Calculations on Li2AgAsSeS3 (Cm) (-2.4% biaxial strain in the (100) plane) with r2SCAN meta-GGA yield a total energy per atom referenced to zero strain of 6.489 meV/atom and an avg. in-plane stress (+ = tension) of -1.880 GPa. Calculations on ZrSnSi2O8 (I-4) (-1.5% equibiaxial strain in (001)) with MS-B86bl yield a total energy per atom referenced to zero strain of 6.850 meV/atom and an avg. in-plane stress (+ = tension) of -6.927 GPa. With r2SCAN meta-GGA, we obtain for Mo4Rh8Co3Ni (Cm) (-1% equibiaxial strain in (010)) (remark: doubtful) a total energy per atom referenced to zero strain of 4.347 meV/atom and an avg. in-plane stress (+ = tension) of -5.391 GPa. With N12, we obtain for Ge2Sn4Se5Te (P3m1) (+1.5% shear, axes [1-100] and [11-20]) a total energy per atom referenced to zero strain of 0.522 meV/atom and a σ_shear of 0.417 GPa. Calculations on Cr6GaGe (Pm-3) (-1.2% equibiaxial strain in (001)) with MACE-MPA-0 (machine-learned potential) yield a total energy per atom referenced to zero strain of 5.266 meV/atom and an avg. in-plane stress (+ = tension) of -5.907 GPa. With r2SCAN meta-GGA, we obtain for NbW4Mo5 (P4/mmm) (-1% uniaxial strain along [001]) a total energy per atom referenced to zero strain of 2.318 meV/atom and a σ_uniaxial (tensile > 0) of -4.560 GPa. Calculations on Ruddlesden–Popper Sr3Ti2O7 (I4/mmm) (+1.5% biaxial strain in the (100) plane, other dimensions held) with r2SCAN meta-GGA yield a total energy per atom referenced to zero strain of 5.948 meV/atom and an avg. in-plane stress (+ = tension) of 5.062 GPa. With MACE-MPA-0 (machine-learned potential), we obtain for ZrWCoSi2 (I-4m2) ((001)-plane biaxial strain: +3%, cell clamped out of plane) a total energy per atom referenced to zero strain of 27.95 meV/atom and an avg. in-plane stress (+ = tension) of 9.188 GPa. With SCAN+rVV10, we obtain for HfTe5 (Cmcm) (-1.5% axial strain in the [100] direction) a total energy per atom referenced to zero strain of 1.302 meV/atom and a σ_uniaxial (tensile > 0) of -0.912 GPa. With SevenNet-l3i5 (machine-learned potential), we obtain for CsKUBr6 (F-43m) (+1.5% equibiaxial strain in (111)) a total energy per atom referenced to zero strain of 0.647 meV/atom and an avg. in-plane stress (+ = tension) of 0.204 GPa. With MACE-MPA-0 (machine-learned potential), we obtain for Y8CoAg2 (C2/m) (+1.5% uniaxial strain along [001]) a total energy per atom referenced to zero strain of 0.912 meV/atom and a σ_uniaxial (tensile > 0) of 0.715 GPa. With PET-OMat-S (machine-learned potential), we obtain for CrAu3 (Pm-3m) (-2% equibiaxial strain in (001)) a total energy per atom referenced to zero strain of 3.549 meV/atom and an avg. in-plane stress (+ = tension) of -1.873 GPa. Calculations on Hf4ZrN4 (I4/m) (-1.5% equibiaxial strain in (001)) with r2SCAN meta-GGA yield a total energy per atom referenced to zero strain of 6.946 meV/atom and an avg. in-plane stress (+ = tension) of -5.506 GPa. With DFT (PBEsol), we obtain for Ti3Fe4Ga (P4/mmm) (+1.5% equibiaxial strain in (001)) a total energy per atom referenced to zero strain of 6.750 meV/atom and an avg. in-plane stress (+ = tension) of 6.196 GPa. With MEAM (force field), we obtain for CoPd5 (R32) (-2% equibiaxial strain in (0001)) a total energy per atom referenced to zero strain of 16.20 meV/atom and an avg. in-plane stress (+ = tension) of -9.934 GPa. With MACE-MPA-0 (machine-learned potential), we obtain for SrIr2O6 (P-31m) (under uniaxial strain of +2.25% in the [0001] direction, other dimensions fixed) a total energy per atom referenced to zero strain of 1.806 meV/atom and a σ_uniaxial (tensile > 0) of 1.738 GPa.